[DFT (PBEsol)] HgPdF6 [#148], in the unit cell of NiHgF6: ε_s = 8
[r2SCAN meta-GGA] Ti2Si3C5 [Imm2]: wavenumber of the lowest-lying optical phonon at the Brillouin zone centre (negative if imaginary) = 169.6 cm^-1
[RPA@r²SCAN] YKS2 [#164]: enthalpy of formation = -2.2 eV atom⁻¹
[rVV10] SbF3 [#40]: wavenumber of the lowest-lying optical phonon at the Brillouin zone centre (negative if imaginary) = 65.47 cm^-1
[r2SCAN meta-GGA] Al5AgPd4 [#123]: enthalpy of formation = -0.7 eV atom⁻¹
[PET-MAD-S 1.6 (machine-learned potential)] SnCu2Ag [#40] (remark: without LO-TO splitting): highest optical phonon frequency at Γ = 193 cm^-1
[SOGGA11] GaAlBAs3 [P3m1]: enthalpy of formation = -0.1 eV atom⁻¹
[HSE06 hybrid DFT] Cs2AsF5 [#107]: lattice parameter a = 6.717 angstrom, c = 8.406 angstrom, mass density = 3.816 g/cm3, mean NN distance = 2.208 angstrom
[DFT (PBEsol)] Al3V2 [#12], uniaxial strain ∥ [001]: -1%: wavenumber of the lowest-lying optical phonon at the Brillouin zone centre (negative if imaginary) = 193.7 cm^-1
[HISS] Ga4C3 [#166], +0.8% biaxial strain parallel to (0001): cell volume per atom = 12 Å³ per atom
[MS1] SrTa2Pt2 [I4/mmm]: theoretical band gap E_g = 0.0 eV
[HSE06 hybrid DFT] SnHgCuNaSe4 [#82], biaxially strained by +2.4% in the (110) plane, cell otherwise fixed: theoretical smallest valence-to-conduction band gap at the same k-point = 0.837 eV, strain-induced change in total energy = 8.146 meV/atom, average in-plane stress (tensile positive) = 2.118 GPa
[PET-MAD-S 1.6 (machine-learned potential)] Ir3Ca2Si [#166]: wavenumber of the lowest-lying optical phonon at the Brillouin zone centre (negative if imaginary) = 68.11 cm^-1
[DFT (PBEsol)] NiCo3Rh2 [#12], +2% [001] uniaxial strain, lateral dimensions fixed: net magnetization = 1.1 μ_B/atom
[DFT-LDA] ReRb2CsO4 [#82], +2.4% biaxial strain parallel to (001): theoretical smallest valence-to-conduction band gap at the same k-point = 1.960 eV
[r2SCAN meta-GGA] Sc2HgSe2Te2 [#5], -1.5% biaxial strain parallel to (001): cell volume per atom = 33 Å³ per atom
[r2SCAN meta-GGA] NaAg3ZrSe4 [P-43m], -2% biaxial strain in the (111) plane: ε_s = 7
[r2SCAN meta-GGA] PdIr2Zr [#123] (remark: without LO-TO splitting): highest optical phonon frequency at Γ = 212 cm^-1
[HSE06 hybrid DFT] Al3GaO4 [C2] (remark: doubtful: it includes the strain energy of another functional's geometry): enthalpy of mixing ΔH_mix from the Immm end members GaO and AlO = -28.84 meV/atom
[PET-OMat-S (machine-learned potential)] Ag4Al [Cmmm]: bulk modulus = 76 GPa
[vdW-DF-cx] Ba4PBiO [#107]: bulk modulus = 39 GPa
[SCAN] SnCdPb3S5 [#160] (remark: doubtful): electron effective mass = 0.19 m_e
[PET-MAD-S 1.6 (machine-learned potential)] Ti2Sn [P63/mmc], at 4 GPa: wavenumber of the lowest-lying optical phonon at the Brillouin zone centre (negative if imaginary) = 93.14 cm^-1
[MS-B86bl] Nb2V2CN3 [Pm]: theoretical band gap E_g = 0.0 eV